1. bixbyite In$_{2}$O$_{3}$ (No. 206), N dopant on an O site, charge -1, defect conc. 1E20 cm-3, w/o free-carrier scattering: PBEsol (partly with r2SCAN force constants) + T-matrix and Boltzmann transport (remark: the same calculation in r2SCAN missed its lab check on dopants that give free carriers) lattice thermal conductivity at 300 K with defect scattering from the mass difference only 12.8 W/(m K)
2. beta-Si$_{3}$N$_{4}$, C interstitial, charge -2, defect conc. 1E20 cm-3, w/o free-carrier scattering: HSE06 (partly with r2SCAN force constants) + T-matrix and Boltzmann transport (remark: the same calculation in r2SCAN missed its lab check on dopants that give free carriers; the defect's scattering is probably a little low; this method makes the pure crystal's conductivity far too high) 300 K lattice thermal conductivity k$_{⊥c}$ 67.7 W/(m K), lattice thermal conductivity along the c axis at 300 K 124 W/(m K)
3. monoclinic Ga$_{2}$O$_{3}$, Ce dopant on a Ga site, q = +1 defects on Ga(oct) sites at 1E20/cm³, excl. free-carrier scattering, directional avg.: HSE06 (partly with r2SCAN force constants) + T-matrix and Boltzmann transport (remark: the same calculation in r2SCAN missed its lab check on dopants that give free carriers) lattice thermal conductivity at 300 K with defect scattering from the mass difference only 15.1 W/(m K)
4. 3C-SiC (No. 216), I dopant on a C site, defects of charge +1, ignoring scattering from mobile carriers: PBEsol (partly with r2SCAN force constants) + T-matrix and Boltzmann transport (remark: the same calculation in r2SCAN missed its lab check on dopants that give free carriers; the defect's scattering is probably a little low; may not be converged in the phonon mesh; from a small supercell, whose images affect the defect strongly) 300 K lattice thermal conductivity at a defect density of 1E17 cm-3 479 W/(m K), k$_{L}$ (300 K, defect conc. 1e18 cm⁻³) 455 W/(m K), lattice thermal conductivity at 300 K for a defect concentration of 1 × 10¹⁹ cm⁻³ 356 W/(m K), phonon thermal conductivity at 300 K and a defect density of 1 × 10²⁰ cm⁻³ 163 W/(m K)